| Compound | Space group | System | Functional | Remark | Result |
|---|---|---|---|---|---|
| wurtzite gallium(III) nitride | P6₃mc | Cd–vacancy complex (Cd_{Ga}–V_{N}), charge +1, spin 1/2, about Cs symmetry, nucleus: Cd with 3 N at 2.17 to 2.18 Å, part of the defect and with the most spin | hybrid DFT (HSE06) | this charge is never the stable one; the isotropic part lacks core polarization | principal ¹¹¹Cd hyperfine value (smallest in size) -344 MHz; principal ¹¹¹Cd hyperfine value (middle in size) -346 MHz; principal ¹¹¹Cd hyperfine value (largest in size) -512 MHz |
| amorphous gallium-zinc oxide (1:2 Ga:Zn) | - | O atom (bonded to 1 Ga and 3 Zn; 2.79 Å from the defect) at interstitial H (charge -1; as a hydroxyl; nearest metals Zn at 2.3 Å, Zn at 2.4 Å, Zn at 2.4 Å, Zn at 2.7 Å and Ga at 2.9 Å) | DFT (r2SCAN) | not checked against measurements; a learned potential made the glass; it may ionize in a larger cell; metals trap two of the electrons, and in HSE06 such forms are almost never as stable as charge +1; includes a lasting rearrangement of the glass; without the cell's charged background, about 0.2 eV higher per unit of positive charge; with the core hole its sign may differ | initial-state O 1s binding-energy shift (relative to its element's mean in the defect-free film) -0.01 eV; initial-state O 1s binding-energy shift (relative to the same atom without the defect) -0.35 eV |
| ZrSSe over HfSe₂ (S, Zr and Se planes from the bottom up) at the AbC AcB/AbC BaC midpoint stacking | - | registry given bottom first, anions in caps, strained to a shared lattice constant a | r²SCAN+rVV10 | not checked against measurements | energy relative to AbC AcB stacking 11.06 meV per unit cell; interlayer spacing between the facing atomic planes 3.216 Å; electrostatic potential step (vacuum above minus below) -88.6 mV |
| amorphous InGaZnO_x (In/Ga/Zn molar ratio 1/4/1) | - | In atom (bonded to 5 O; to 6 O without the defect; 2.33 Å from the defect) at an O vacancy (charge 0; the missing O was bonded to 1 In, 2 Ga and 1 Zn; nearest metals Ga at 1.5 Å, Zn at 1.7 Å, Ga at 2.3 Å, In at 2.3 Å and Ga at 3.5 Å) | HSE06 on r²SCAN geometries | such values missed their lab check, which had only other elements; a learned potential made the glass | quadrupole coupling C_Q of ¹¹⁵In 134 MHz |
| amorphous indium-gallium oxide (1:1 In:Ga) | - | In atom (bonded to 4 O and 1 H; to 5 O without the defect; 2.10 Å from the defect) at an O vacancy holding one H (charge +1; as H on metal; the missing O was bonded to 3 In and 1 Ga; nearest metals In at 2.0 Å, In at 2.1 Å, Ga at 2.4 Å, In at 2.6 Å and In at 3.8 Å) | DFT (r2SCAN) | such values missed their lab check, which had only other elements; a learned potential made the glass | quadrupole coupling C_Q of ¹¹⁵In -223 MHz; field-gradient asymmetry η 0.83 |
| BSG dielectric containing four boron atoms per 15 silicon atoms (represented by Si₃₀B₈O₇₂) | - | reaction Si-O + H2 → Si-H + H-O of one molecule with one Si-O bond, cleavage of one 1.62 Å bond chosen for a low-lying transition state, between an attacked Si bonded to 4 O and a leaving O bonded to 1 B and 1 Si with a bond angle of 136° | r²SCAN+rVV10 | this method missed its lab check on reaction energies; the glass is a bond-switching model | free energy of reaction (each gas at 1 bar, 25 °C) 1.42 eV; free energy of reaction (each gas at 1 bar, 400 °C) 1.89 eV; free energy of reaction (each gas at 1 bar, 900 °C) 2.52 eV |
| β-Ga2O3 | C2/m | Sn on Ga's site next to interstitial O, charge 0, spin 1/2, on the Ga site with 6 O at a mean 2.00 Å, about C1 symmetry, nucleus: Sn with 7 O at 2.04 to 2.20 Å, part of the defect, 2.2 Å from the atom with the most spin | hybrid DFT (HSE06) | this charge is never the stable one | net spin on the atom (in its Voronoi cell) -0.009 electrons; net s spin on the atom (in its PAW sphere) -0.008 electrons; net p spin on the atom (in its PAW sphere) -0.008 electrons; net d spin on the atom (in its PAW sphere) 0.001 electrons; net f spin on the atom (in its PAW sphere) 0.002 electrons |
| near-interface C dangling bond with three Si back-bonds at nitrided SiO₂ on polar-face 4H-SiC | - | 0.9 Å into the 4H-SiC from interface 2, the C face, (000-1), of 4H-SiC against nitrided SiO2, total charge 0, reaction: C-H + H′2 → C-H′ + HH′ | r²SCAN + harmonic transition-state theory | one path at one site in one model; only H's modes are counted; no tunnelling; the same calculation in HSE06 missed its lab check | kinetic isotope effect on the forward rate, hydrogen over deuterium (at 125 °C) 3.7; kinetic isotope effect on the forward rate, hydrogen over deuterium (at 400 °C) 2.3; kinetic isotope effect on the reverse rate, hydrogen over deuterium (at 125 °C) 3.7; kinetic isotope effect on the reverse rate, hydrogen over deuterium (at 400 °C) 2.3 |
| clean Ru(0001) | - | band of the skeletal bend at Si bonded to three F and two Ru (mixed with the symmetric Ru-Si stretch of Si bonded to three F and two Ru; the higher in wavenumber of 2 such; one mode per cell) at the reacting site before the step F* + SiF3* → SiF4 (earlier: SiF4 dissociates at its bond to F), 1.0 nm² surface cell | rev-vdW-DF2 | not checked against measurements | infrared intensity (per cell, field normal to the surface) 36 km/mol |
| 4H-SiC | P63mc | Sc on Si's site next to a vacancy of Si, on the hexagonal site of Si and the quasi-cubic site of Si, net spin 3 μB at charge -2 and 2 μB at charge -3 | DD-r²SCAN + one-dimensional multiphonon theory with HSE06 coupling | the same atoms are lower as another defect; the spin is unsure; the pair isn't bound at some charges; from an extrapolated curve; other routes probably dominate; such values missed their lab check badly, and real capture can be far faster | direct multiphonon capture cross-section at 300 K (electron capture at charge -2) 1.7e-21 cm² |
| addition of one C₃H₂O₄²⁻ to aqueous [Fe(C₃H₂O₄)₂(H₂O)₂]⁻, giving [Fe(C₃H₂O₄)₃]³⁻ with release of 2 H₂O | - | ligand, in any protonation state: malonate | ωB97M-V/SMD//B3LYP-D4 with no outer waters | this method missed its lab check; the method's mean absolute error on like measurements is 9.3 log units | log10 of the binding constant at 25 °C 12.9; standard Gibbs energy of reaction at 25 °C -73.5 kJ/mol |
| periclase (magnesia) | - | substitutional Au on the Mg site (Au_{Mg}), charge +1, spin 1, about Oh symmetry, nucleus: Mg with 6 O at 2.07 to 2.14 Å, 3.02 Å from the atom with the most spin, mean of 12 alike | PBEsol on HSE06 geometries | the isotropic part lacks core polarization | isotropic ²⁵Mg hyperfine coupling a 0.48 MHz; axial ²⁵Mg hyperfine coupling b (A∥ = a + 2b) -0.09 MHz |
| Co on the Ni site at the (011) twin boundary in MnP-type NiSi | - | 3.01 solutes per nm² of boundary | DFT (r2SCAN) | the solute's site lies off the boundary plane | shortest Co-Si distance 2.22 Å; shortest Co-Ni distance 2.60 Å; Bader charge of the Co solute -0.71 e; expansion normal to the boundary, relative to the clean one -0.05 Å |
| (101)-oriented alpha-cristobalite SiO₂ with a silanol number of 4.9 OH/nm2 (all single silanols) | - | reaction O-BF2* + H2O → O-BF(OH)* + HF (co-reactant's ligand exchange; following O-H* + BF3 → O-BF2* + HF; the grafted B is bonded to one O of the surface), cell area 1.63 nm² | transition-state theory on RPBE//r²SCAN+rVV10 | r2SCAN+rVV10 missed its lab check on barriers | log10 of the rate constant of crossing the barrier in s⁻¹ (from the adsorbed state, 300 °C) 6.8; log10 of the rate constant of crossing the barrier in s⁻¹ (from the adsorbed state, 400 °C) 7.6 |
| amorphous indium-zinc oxide (1:5 In:Zn) | - | O atom (bonded to 4 Zn; 2.93 Å from the defect) at an O vacancy holding two H (charge +2; as one H on metal and a hydroxyl; the missing O was bonded to 4 Zn; nearest metals Zn at 1.7 Å, Zn at 2.0 Å, Zn at 2.2 Å, Zn at 2.6 Å and In at 3.1 Å) | DFT (r2SCAN) | not checked against measurements; a learned potential made the glass; includes a lasting rearrangement of the glass; without the cell's charged background, about 0.2 eV higher per unit of positive charge; with the core hole its sign may differ | initial-state O 1s binding-energy shift (relative to its element's mean in the defect-free film) -0.09 eV; initial-state O 1s binding-energy shift (relative to the same atom without the defect) -0.16 eV |
| Mg_4 on hydroxylated α-Al₂O₃(0001) (15.3 bridging OH nm⁻²) | - | lowest-energy 3D or upright configuration | r²SCAN+rVV10 | may include a change of the surface itself | shortest Mg-Mg distance within the cluster 2.88 Å; shortest distance to a surface O atom 2.08 Å; net Bader charge on the cluster 0.34 e; net Hirshfeld spin moment on the cluster 0.0 μB; adhesion energy against the free cluster frozen in this shape (positive if bound) 2.06 eV |
| clean (1̄11)-oriented monoclinic HfO₂ surface | - | Si atom (bonded to 3 H and Si, and to O of the surface) of intact adsorbed Si2H6, coverage 0.76 × 10¹⁴ cm⁻² | r²SCAN+rVV10 | at best metastable, as a reacted form is lower | shortest bond length Si-H 1.49 Å; longest bond length Si-H 1.65 Å; bond length Si-Si 2.40 Å; bond length Si-O (to the surface) 1.72 Å; height above the adsorbate-free surface's top heavy atom 1.1 Å |
| an extra Hf atom in amorphous W2C | - | relaxed from the largest voids, mean over sites | DFT (r2SCAN) | not checked against measurements; a learned potential made the glass; an estimate, as the glass settled further at some sites; the glass settled further at some sites | solution energy (against bulk Hf) -0.01 eV |
| polar orthorhombic (Pca21) Hf0.5Zr0.5O2 with Y on 12.5% of the cation sites and F on 6.25% of the anion sites | - | stress-free, one quasi-random Hf14Zr14Y4O60F4 cell, uniform polarization reversal through the tetragonal structure | r²SCAN+rVV10 | not checked against measurements; the tetragonal structure is distorted | switching barrier 43.4 meV per formula unit; energy of the reversed state relative to the start, with the dopants left in place 2.9 meV per formula unit; spontaneous polarization (half the charge switched along c) 46.8 μC/cm² |
| gaseous RhH(EtCp)I(CO) | - | - | ωB97X-D3(BJ) | - | dipole moment 5.40 D |
| aqueous reaction B(NH2)2(NHB(NH2)2) + H3PO4 → B(NH2)3 + P(O)(OH)2(OB(NH2)2) | - | 1 M undissociated species in pure water, implicit solvent only | DLPNO-CCSD(T)/CBS//B3LYP-D4 plus ωB97M-V/SMD solvation | checked against only a few measurements | Gibbs energy of reaction at 25 °C -46.3 kJ/mol |
| F-terminated m-ZrO₂(1̄11) (18.0 F nm⁻²) | - | reaction Zr(CH3COO)* + F* + CH3COOH(g) → Zr(CH3COO)2* + HF(g) at a top Zr atom (originally bonded to 6 F; already out on the surface, 6.4 Å from its lattice site), rebuilt surface, 1.33 nm² simulation cell | HSE06-D3(BJ)//r²SCAN+rVV10 | not checked against measurements; the surface has many rebuilt forms, and lower ones may exist; the surface is metastable, as it has a lower form | reaction energy of the ligand's uptake -0.37 eV |
| Sc-N bond breaking by HF(aq) plus H₃O⁺(aq) in ScN modeled as a ScCl₂(H₂O)-NHSc(OH)₂(H₂O) cluster | - | via initial addition of the incoming ligand to the metal, 1 M etchant as a preformed complex, 3 added explicit waters | LC-ωPBE-D3(BJ)/SMD//B3LYP-D4 | this method missed its lab check; includes the metal's uptake of water; the metal may hold too few waters; forms with a further bridge, which can be much lower, were left out | Gibbs energy of the reactant complex relative to the separated reactants (25 °C) -167.6 kJ/mol; Gibbs energy of the first transition state relative to the separated reactants (Sc-F forms, 25 °C) -133.7 kJ/mol; Gibbs energy of the intermediate relative to the separated reactants (with the bond whole and a new group other than water on the metal, 25 °C) -195.4 kJ/mol; Gibbs energy of the product complex relative to the separated reactants (25 °C) -265.2 kJ/mol |
| surface reaction CH₃C(CH)OH_ads → CH₃C(C)OH_ads + H_ads on single-crystal Ir(100) | - | - | optB88-vdW//rev-vdW-DF2 | the same calculation in rev-vdW-DF2 missed its lab check | activation barrier from the adsorbed reactant 0.70 eV |